{"formula": "CrB-type niobium monoboride(1 0 0)", "case": "9.8 Å film", "xc": "hybrid DFT (HSE06)", "work function [eV]": 3.95, "measured": "NbB (Cmcm): work function 3.61 eV (298 K)"}
{"formula": "Sc4GaAlN2", "sg": "P-6m2", "case": "(11-20) surface, 8.0 Å film", "xc": "DFT (r2SCAN)", "work function [eV]": 2.75}
{"formula": "ScCaSe₂(112̄0)", "sg": "R3̄m, No. 166", "case": "3.9 Å film", "xc": "DFT (LDA)", "work function [eV]": 2.98}
{"formula": "IrCs₂Cl₄Br₂(1 0 1)", "sg": "I4/mmm, No. 139", "case": "11.9 Å film", "xc": "rMS-RPBEl", "work function [eV]": 5.44}
{"formula": "V₃Ti(0 1 0)", "sg": "Cmcm, No. 63", "case": "8.6 Å film", "xc": "DFT (r2SCAN)", "work function [eV]": 4.69}
{"formula": "Pt₂Sc₂Mg(1 0 0)", "sg": "P4/mbm, No. 127", "case": "7.5 Å film", "xc": "DFT (r2SCAN)", "work function [eV]": 3.38}
{"formula": "HfZrAuAg", "sg": "P4mm", "case": "(110) surface, 9.8 Å film", "xc": "SCAN+rVV10", "work function [eV]": 4.40}
{"formula": "SrCa2Au3", "sg": "P4/mmm", "case": "(101) surface, 13.8 Å film", "xc": "WC", "work function [eV]": 2.25}
{"formula": "Ag₄LaBa₃(1 1 0)", "sg": "P4/mmm, No. 123", "case": "5.6 Å film", "xc": "DFT-PBEsol", "work function [eV]": 2.43}
{"formula": "InAg₃Mg₂(0 1 0)", "sg": "Cmmm, No. 65", "case": "20.8 Å film", "xc": "DFT (LDA)", "work function [eV]": 4.30}
{"formula": "In₄PdCe(1 1 0)", "sg": "Cmcm, No. 63", "case": "4.4 Å film", "xc": "PBEsol+D3(BJ)", "work function [eV]": 3.83}
{"formula": "MnCr₂(101̄1)", "sg": "P3̄m1, No. 164", "case": "9.9 Å film", "xc": "r2SCAN+rVV10", "work function [eV]": 4.08}
{"formula": "Al₅Co₄Ta(1 1 0)", "sg": "P4/mmm, No. 123", "case": "6.0 Å film", "xc": "mBEEF", "work function [eV]": 4.74}
{"formula": "VTi₃CN₃(112̄0)", "sg": "R3m, No. 160", "case": "5.9 Å film", "xc": "r2SCAN+D3(BJ)", "work function [eV]": 3.50}
{"formula": "CV₂(1 1 0)", "sg": "Pbcn, No. 60", "case": "7.1 Å film", "xc": "DFT-PBEsol", "work function [eV]": 3.19}
{"formula": "Mo₂Ta₂C₃(0 0 1)", "sg": "C2/m, No. 12", "case": "10.4 Å film", "xc": "DFT-PBEsol", "work function [eV]": 3.92}